Q: What does GGA-PBEsol give for centrosymmetric orthorhombic (Pbcn) HfO2 with Si dopants on 6.25% of the metal sites (+3% biaxial strain relative to the polar phase's (001) plane, lowest-energy orientation for this phase, one Hf30Si2O64 SQS cell) (remark: not checked against measurements)?
A: The shortest pseudocubic lattice parameter is 4.929 Å, the pseudocubic lattice parameter b_pc, with a_pc ≤ b_pc ≤ c_pc is 5.137 Å and the longest pseudocubic lattice constant is 5.423 Å.

Task: estimate the ωB97M-V//ωB97X-D3(BJ) result for gaseous Al(NMe3) (name: (trimethylamine)aluminium) (remark: not checked against measurements).
Answer: vertical ionization energy 4.44 eV and AIE 4.39 eV